Computed values

ωB97M-V//ωB97X-D3(BJ) predicts that the gas-phase dissociative ionization e⁻ + isoprene → CH2CHC(CH2)2 + H⁺ + 2 e⁻ (parent molecule: 2-methyl-1,3-butadiene) has a reaction threshold energy from thermochemistry at 0 K of 17.27 eV.